First-principles data

## rhombohedral Sr2Zr7O16 (space group R-3), (11-23)-oriented surface
r2SCAN meta-GGA results
molecular adsorption energy of H2O with the functional used: -0.87 eV